Calculated properties

Task: estimate the result of a mean-field microkinetic model on RPBE//rev-vdW-DF2 (worse than guessing on published processes) for the CpRh(C2H4)2/purge/O₂/purge/H₂/purge recipe for thermal ALD of Rh on Rh(100) (doses: 10 Pa for 2 s then 100 Pa for 10 s then 100 Pa for 10 s, with 5 s purges) (remark: this model missed its lab check; the precursor already loosens a ligand as it lands; the model has no sink for the precursor's carbon, so any that stays limits growth; no sign that the precursor is stable; saturation is unsure, as dense layers rebuild the surface; near this end, the outcome rests on a by-product's vapour pressure, which is very unsure; near this end, etching may be this functional's error).
Answer: highest temperature of the ALD window (scanned from 50 to 400 °C) 375 °C